Simulation summary

At the r2SCAN+rVV10 with HSE06 band edges level, the BaZrO3(100) [Pm-3m]/MgSe(100) [Fm-3m] heterointerface shows a valence offset (film less substrate) of -2.23 eV and a conduction offset (film less substrate) of -0.0881 eV.
According to r2SCAN+rVV10, BN(110) [F-43m] on an YF3(010) [Pnma] substrate has a work of separation of 1.19 J/m², a shortest distance across of 1.53 Å and an interface dipole of 1.17 eV.